Computed values

compound; symmetry; method; result; observed
AsCuGeS; Pca2_1; r²SCAN+rVV10; "ρ_calc 5.09 g/cc; energy above the convex hull of competing phases 21 meV atom⁻¹; crystal binding energy relative to isolated atoms 3.82 eV atom⁻¹"; -
H-type La2O7Si2; -; DFT (r2SCAN); "ρ_calc 5.09 g/cc; energy above the convex hull of competing phases -45 meV atom⁻¹; crystal binding energy relative to isolated atoms 6.86 eV atom⁻¹"; La2O7Si2 (type G (pseudo-orthorhombic, P21/n), P21/c): density 4.71 g/cm³ (powder, X-ray density)
Ag2B2SeTe3; C2; DFT (r2SCAN); "ρ_calc 6.36 g/cc; energy above the convex hull of competing phases 198 meV atom⁻¹; crystal binding energy relative to isolated atoms 3.34 eV atom⁻¹"; -
HfN2Zn; P3m1; DFT (r2SCAN); "ρ_calc 9.37 g/cc; energy above the convex hull of competing phases -69 meV atom⁻¹; crystal binding energy relative to isolated atoms 5.55 eV atom⁻¹"; -
Zr3GeO; Cmcm; DFT (r2SCAN); "ρ_calc 7.17 g/cc; energy above the convex hull of competing phases 27 meV atom⁻¹; crystal binding energy relative to isolated atoms 6.38 eV atom⁻¹; DOS at the Fermi level 0.35 per eV per atom"; -
LiGaS2; Pna21; DFT (r2SCAN); "ρ_calc 2.91 g/cc; energy above the convex hull of competing phases -103 meV atom⁻¹; crystal binding energy relative to isolated atoms 3.77 eV atom⁻¹"; density 2.94 g/cm³ (calculated X-ray density)
PdSbSe; P2_13; DFT-PBEsol; "ρ_calc 8.11 g/cc; energy above the convex hull of competing phases -70 meV atom⁻¹; DOS at the Fermi level 0.41 per eV per atom"; density 8.09 g/cm³ (milotaite, calculated from X-ray cell)
FeO4V-II; -; r²SCAN+U; "ρ_calc 3.96 g/cc; energy above the convex hull of competing phases 4 meV atom⁻¹"; FeO4V (P-1): density 3.6 g/cm³
SbZr; Cmcm; vdW-DF-cx; "ρ_calc 7.68 g/cc; energy above the convex hull of competing phases 18 meV atom⁻¹; DOS at the Fermi level 0.68 per eV per atom"; -
Na4O5U; I4/m; r²SCAN+rVV10; "ρ_calc 5.35 g/cc; energy above the convex hull of competing phases -70 meV atom⁻¹; crystal binding energy relative to isolated atoms 5.03 eV atom⁻¹"; -
SmCrS3; Pnma; r²SCAN+rVV10; "ρ_calc 5.34 g/cc; energy above the convex hull of competing phases -9 meV atom⁻¹"; -
Bi2CsPt2; C2/m; r²SCAN+rVV10; "ρ_calc 10.34 g/cc; energy above the convex hull of competing phases -14 meV atom⁻¹; crystal binding energy relative to isolated atoms 3.99 eV atom⁻¹; DOS at the Fermi level 0.41 per eV per atom"; -